Calculated properties

At the r²SCANh level, TlSbTe₂ (thallium antimony ditelluride) (R-3m, No. 166) shows a ΔHf of -0.25 eV per atom. At the DFT (r2SCAN) level, La₂Rh₂Zn (C2/c, No. 15) shows a volume of 22.0 A^3/atom. According to DFT (r2SCAN), WNi₃ (Pmmn, No. 59) has a B0 of 273 GPa. At the the study of doping limits (r²SCAN, against HSE06's band edges) level, Ca₆ThO₈ (Fm-3m, No. 225) shows an n-type doping limit below the CBM of 0.80 eV and a p-type pinning energy relative to the VBM of 2.26 eV. At the r²SCAN+rVV10 level, the (0 0 1) face of Ni₇PtSi₈ (P-1, No. 2) (no spin) shows a work function of 4.93 eV. According to hybrid DFT (HSE06), calcite-type gallium orthoborate has a static εr of 10.0. According to DFT (r2SCAN), the (10-10) surface of CeIr2B (P6222) has a specific surface energy of 1.61 J/m^2. According to DFT (r2SCAN), La₄Ni₃Rh (Pmm2, No. 25) has a magnetization M of 0.00 μB/atom. According to DFT (r2SCAN), the (1 1 4) face of Tb₂PtAl₄Si₂ (I4/mmm, No. 139) has a specific surface energy of 1.22 J/m^2. According to DFT (r2SCAN), Ca₂Ag₇ (Cmcm, No. 63) has a volume of 20.5 A^3/atom. At the r²SCAN (on a learned potential's structures, which DFT didn't relax again where its forces were small, with any size correction from that potential's own relaxations) level, strontianite (strontium carbonate) (Pnma, No. 62) shows a lowest energy barrier for long-range migration of interstitial Cu of 0.797 eV. According to r²SCAN+rVV10, rock-salt magnesium monosulfide (Fm-3m, No. 225) has an elongation ratio of the Wulff shape of 1, a Wulff shape flatness of 1, a relative area of the most exposed facet family in the Wulff construction of 100 %, a Wulff-averaged surface energy of 0.63 J/m^2, a formation energy of a 5-nanometer particle of -1.597 eV per atom and an equilibrium crystal shape (ECS) sphericity Ψ of 0.81.